Computed values

| compound | symmetry | system | theory | result |
|---|---|---|---|---|
| AlP | P42/mnm | +1.5% biaxial strain in the (100) plane | BEEF-vdW | elastic strain energy 3.807 meV atom⁻¹; average in-plane stress (σxx + σyy)/2 (tensile > 0) 1.983 GPa |
| tetragonal NbYO4 | I41/amd | +4.5% [100]/[001] shear strain | PET-OMAD-S+D3(BJ) (machine-learned potential) | elastic strain energy 2.722 meV atom⁻¹; shearing stress (τ) 1.337 GPa |
| CdZn2In2O6 | R3m | +3% biaxial strain in the (11-20) plane | r2SCAN+D3(BJ)-ATM | elastic strain energy 13.52 meV atom⁻¹; average in-plane stress (σxx + σyy)/2 (tensile > 0) 5.466 GPa |
| Na2GeMoN4 | I-4 | +1.6% uniaxial strain along [001] | DFT-r2SCAN | elastic strain energy 0.633 meV atom⁻¹; uniaxial tensile stress (negative in compression) 0.911 GPa |
| trigonal MoW3S5Se3 | P3m1 | +1.6% strain along [11-20], no Poisson relaxation | CHGNet 0.3.0+D3(BJ) (machine-learned potential) | elastic strain energy 1.894 meV atom⁻¹; uniaxial tensile stress (negative in compression) 2.056 GPa |
| zinc-blende CdS | F-43m | under uniaxial strain of -1% in the [001] direction | PET-OMAD-S (machine-learned potential) | elastic strain energy 0.177 meV atom⁻¹; uniaxial tensile stress (negative in compression) -0.237 GPa |
| orthorhombic Ag2CaGeS4 | I222 | under uniaxial strain of -0.75% in the [100] direction | r2SCAN+D3(BJ) | elastic strain energy 0.223 meV atom⁻¹; uniaxial tensile stress (negative in compression) -0.448 GPa |
| tetragonal GaBP2 | P-4m2 | +1% strain along [001], no Poisson relaxation | optPBE-vdW | elastic strain energy 1.029 meV atom⁻¹; uniaxial tensile stress (negative in compression) 2.093 GPa |
| In2Ga3As2Sb3 | R3m | +1% biaxial strain in the (10-10) plane | PET-OMAD-S (machine-learned potential) | elastic strain energy 1.576 meV atom⁻¹; average in-plane stress (σxx + σyy)/2 (tensile > 0) 0.895 GPa |
| monoclinic NiZrHfS4 | Cm | +2% biaxial strain parallel to (001) | PET-OMat-S+D3(BJ) (machine-learned potential) | elastic strain energy 7.880 meV atom⁻¹; average in-plane stress (σxx + σyy)/2 (tensile > 0) 3.288 GPa |
| monoclinic BeMg2S3 | Cc | +3% [010]/[001] shear strain | DFT-PBEsol | elastic strain energy 1.836 meV atom⁻¹; shearing stress (τ) 1.013 GPa |
| zinc-blende GaSb | - | +6.75% [110]/[001] shear strain | r2SCAN0 | elastic strain energy 19.90 meV atom⁻¹; shearing stress (τ) 3.469 GPa |